ordered Mg0.75Cd0.25O in Pmmm, No. 47
functional: r2SCAN
effective electron mass in the c direction: 0.30 mₑ
me*[010]: 0.32 mₑ
electron m* (∥ a): 0.34 mₑ

hexagonal yttrium orthophosphate
functional: r2SCAN
basal-plane hole effective mass: 4.3 mₑ
hole effective mass along the c axis: 2.6 mₑ

ZnPd12Fe3 in P4/mmm, No. 123
functional: r2SCAN
V/N: 14.4 Å³/atom

BiCe3O4Cl4 in Pmm2, No. 25
functional: r2SCAN+U
net magnetic moment μ: 0.25 μB/atom

VCe8S17 in C2/m, No. 12
functional: r2SCAN
per-atom electron population of the occupied Ce(5d) states: 2.1
per-atom electron population of the occupied Ce(4f) states: 1.0
band center ε_4f − E_VBM of occupied Ce states: -1.41 eV
per-atom electron population of the occupied V(3d) states: 3.6
band center ε_3d − E_VBM of occupied V states: -2.09 eV
per-atom electron population of the occupied S(3p) states: 4.5

BiZn2KRbAs in P3m1, No. 156
functional: r2SCAN+rVV10
computed band-gap energy (incl. SOC): 0.00 eV

InAg2NaF8 in I422, No. 97
functional: r2SCAN
electron density-of-states effective mass: 33 mₑ
conduction band effective density of states Nc at 300 K: 4.8e+21 cm^-3
E(next same-spin CB) − E(lowest CB): 0.00 eV
DOS effective mass m*_DOS (holes): 36 mₑ
VB effective density of states at 300 K: 5.5e+21 cm^-3
energy separation to the next valence band of the same spin: 0.00 eV

PtY4TeSe2 in P2/m, No. 10
functional: r2SCAN+rVV10
N_4d(EF) of Y in states/(eV·Y atom): 0.84
N_5d(EF) of Pt in states/(eV·Pt atom): 0.11
N_5s(EF) of Te in states/(eV·Te atom): 0.006
N_5p(EF) of Te in states/(eV·Te atom): 0.083
N_4p(EF) of Se in states/(eV·Se atom): 0.094